First-principles data

[WC] cubic TiFeCoIn (F-43m), lattice fixed to that of TiFeCoAl: magnetic moment per atom = 0.00 μ_B/atom
[HSEsol] trigonal Cr3NbHf2N6 (P3m1), at p = 7.5 GPa: magnetic moment per atom = 0.61 μ_B/atom
[DFT-r2SCAN] Ti2Ir2Co2ZnGa (P-4m2): magnetic moment per atom = 0.15 μ_B/atom
[DFT-r2SCAN] tetragonal RhCoAl2 (P4/mmm), P4/mmm site ordering, fraction of unlike pairs = 33%: magnetic moment per atom = 0.08 μ_B/atom
[PBEsol+SOC] rhombohedral TlCoF6 (R-3): magnetic moment per atom = 0.50 μ_B/atom
[DFT-r2SCAN] monoclinic Fe5CoNi (Cm), -4.5% biaxial strain in (100), no Poisson relaxation: magnetic moment per atom = 2.31 μ_B/atom
[DFT-r2SCAN] Hf6MnAsP (P-6), spins ferromagnetic (remark: doubtful): magnetic moment per atom = 0.22 μ_B/atom
[PBEsol+SOC] cubic CaMoF6 (Fm-3m): magnetic moment per atom = 0.25 μ_B/atom
[r2SCANh] monoclinic Ca2MnSbO6 (C2/m) (remark: not the ground state): magnetic moment per atom = 0.40 μ_B/atom
[PBEsol+U] hexagonal Gd3O (P6322): magnetic moment per atom = 5.76 μ_B/atom
[SOGGA11] A-type Pu2O3, uniaxial strain ε = +2.4% along [11-20]: magnetic moment per atom = 2.00 μ_B/atom
[DFT-HSE06] monoclinic SrCuCrS3 (P21/m), parallel spins: magnetic moment per atom = 0.50 μ_B/atom
[OFR2] tetragonal YFeC2 (P4/nmm): magnetic moment per atom = 0.22 μ_B/atom
[vdW-DF-cx] MnFe2Ni (P4/mmm), +1.6% biaxial strain in the (001) plane, other dimensions held (remark: doubtful): magnetic moment per atom = 0.75 μ_B/atom
[OFR2] trigonal BaMoAsO6 (P312): magnetic moment per atom = 0.11 μ_B/atom
[HISS] tetragonal CeAu2Si2 (I4/mmm): magnetic moment per atom = 0.22 μ_B/atom